Simulation summary

| crystal | method | remark | result |
|---|---|---|---|
| HCHO(ads) → HCO(ads) + H(ads) on Si-terminated NbSi2(10-12) | r2SCAN+rVV10//rev-vdW-DF2 | the same calculation in rev-vdW-DF2 missed its lab check; the surface itself rearranges | E_a from the adsorbed reactant 1.22 eV; E_TS relative to the gas-phase reactant -0.89 eV |
| the reaction MoH* → Mo* + H* on Si-terminated tetragonal MoSi2(112) | r2SCAN+rVV10//rev-vdW-DF2 | the same calculation in rev-vdW-DF2 missed its lab check; the barrier may be too low, as DFT didn't follow the whole path | E_a from the adsorbed reactant 0.81 eV |